titanium manganese ruthenium antimonide TiMnRuSb (space group F$\bar{4}$3m) / r2SCAN meta-GGA / largest longitudinal e 0.24 C/m² / largest longitudinal d 1.1 pC/N / largest shear d 1.8 pC/N / size of hydrostatic d 0.0 pC/N / largest longitudinal g 2.1 mV m/N / largest thickness coupling k2 0.0 %
SrAuScS3 (space group P21/m) / r2SCAN meta-GGA / rms displacement at 298 K (Sr, a) 0.105 Å / rms displacement at 298 K (Sr, b) 0.089 Å / rms displacement at 298 K (Sr, c) 0.139 Å / rms displacement at 298 K (Au, a) 0.107 Å / rms displacement at 298 K (Au, b) 0.088 Å / rms displacement at 298 K (Au, c) 0.117 Å